Calculations on the band of the Si-O stretch of OH bonded to Si (mixed with the bend of OH bonded to Si; motion of the slab's own bonds; the higher in wavenumber of 2 such; 2 modes per cell) at the reacting site after the step O-Ru(C5H5)* + H2O + H2O → O-Ru(OH)* + CpH + H2O (earlier: RuCp2 binds at O-H and loses Cp as CpH) on hydroxylated α-cristobalite SiO2(101) (single silanols, 4.9 OH/nm²) (cell area 1.6 nm²) with GGA-PBEsol (remark: not checked against measurements; the product may have lower forms) yield an integrated IR absorption intensity per cell, polarised along the surface normal of 70 km/mol.
With r²SCAN+rVV10, we obtain for the band of the Se-H stretch of weakly hydrogen-bonded SeH bonded to Si (one mode per cell) at the reacting site after the step H2Se(g) → SeH* + H* (at the two atoms of one dimer (bare Si and bare Si)) on otherwise Cl-covered Si(001)-2×1 (2.4 nm² cell) (remark: not checked against measurements; the product may have lower forms) an integrated IR absorption intensity per cell, polarised along the surface normal of 0.1 km/mol.
Calculations on the band of the C-H stretch of CH3 bonded to N (the higher in wavenumber of 2 such; 2 modes per cell) at the reacting site after the step SiMe3(NMe2) → SiMe3* + NMe2* on pristine Mo(110) slab (cell area 1.1 nm²) with GGA-PBEsol (remark: not checked against measurements; the product may have lower forms) yield an integrated IR absorption intensity per cell, polarised along the surface normal of 43 km/mol.
Calculations on the band of the bend of OH bonded to three Hf (mixed with the antisymmetric Mo-O stretch of O bonded to Hf and Mo; motion of the slab's own bonds; the lower in wavenumber of 2 such; one mode per cell) at the reacting site after the step O-H* + O-MoO2Cl* → (O)2MoO2* + HCl (earlier: MoO2Cl2 binds at O-H and loses Cl as HCl) on HfO2(-111) (monoclinic, hydroxylated, terminal OH 2.3/nm², bridging OH 2.3/nm²) (cell area 1.3 nm²) with GGA-PBEsol (remark: not checked against measurements; other bonds also changed, which the equation doesn't show; the product may have lower forms; less sure, as it couples to atoms that were held) yield an integrated IR absorption intensity per cell, polarised along the surface normal of 0.7 km/mol.
With rev-vdW-DF2, we obtain for the band of the symmetric N-H stretch of weakly hydrogen-bonded NH2 bonded to Si (7 modes per cell) at the reacting site before the step N-H* + HfI4 → N-HfI3* + HI on β-Si3N4(0001) with 6.0 NH2 and 6.0 NH per nm² (1.5 nm² cell) (remark: not checked against measurements) an integrated IR absorption intensity per cell, polarised along the surface normal of 0.3 km/mol.
With r²SCAN+rVV10, we obtain for the band of the skeletal bend at C bonded to O and Ru (mixed with the skeletal bend at Ru bonded to C and 9 Ru; 2 modes per cell) at the reacting site after the step Ni(CO)4 → Ni(CO)3* + CO* on bare Ru(0001) (1.0 nm² cell) (remark: not checked against measurements; the product may have lower forms) an integrated IR absorption intensity per cell, polarised along the surface normal of 0.0 km/mol.
With rev-vdW-DF2, we obtain for the band of the Si-Cl stretch of Cl bonded to Ir and Si (mixed with the bend of IrH bonded to 9 Ir and Si; symmetric Ir-Si stretch of SiH bonded to Cl and two Ir; the lower in wavenumber of 2 such; one mode per cell) at the reacting site before the step SiH2Cl* → SiH2* + Cl* (earlier: SiH2Cl2 dissociates at its bond to Cl) on pristine Ir(111) slab (cell area 1.0 nm²) (remark: not checked against measurements; one H had left the Si atom beforehand, which the equation doesn't show) an integrated IR absorption intensity per cell, polarised along the surface normal of 0.0 km/mol.
Calculations on the band of the symmetric N-C stretch of CH3 bonded to N (mixed with the rock of CH3 bonded to N; 3 modes per cell) at the reacting site after the step O-H* + Hf(NMe2)4 → O-Hf(NMe2)3* + HNMe2 on AlN(10-10) passivated with one OH group on every outermost Al and one H atom on every outermost N (cell area 0.9 nm²) with GGA-PBEsol (remark: not checked against measurements; the product may have lower forms) yield an integrated IR absorption intensity per cell, polarised along the surface normal of 25 km/mol.
With GGA-PBEsol, we obtain for the band of the rock of CH3 bonded to Si (mixed with the antisymmetric Si-C stretch of CH3 bonded to Si; the 2nd highest in wavenumber of 3 such; 2 modes per cell) at the reacting site after the step SiMe3(NMe2) → SiMe3* + NMe2* on bare Ge(100), with buckled dimers (p(2×2)) (1.3 nm² cell) (remark: not checked against measurements; the product may have lower forms; rough, from few k-points) an infrared band strength per cell, summed over the two in-plane axes of 3.9 km/mol.
Calculations on the band of the bend of OH bonded to two Zn (mixed with the W-F stretch of F bonded to W; the lower in wavenumber of 2 such; one mode per cell) at the reacting site before the step O-H* + O-WF5* → (O)2WF4* + HF (earlier: WF6 binds at O-H and loses F as HF) on amorphous InGaZnO4 surface model (OH coverage = 6.9 nm⁻²) (cell area 1.2 nm²) with GGA-PBEsol (remark: not checked against measurements; one small patch, and a learned potential made the glass) yield an integrated IR absorption intensity per cell, polarised along the surface normal of 20 km/mol.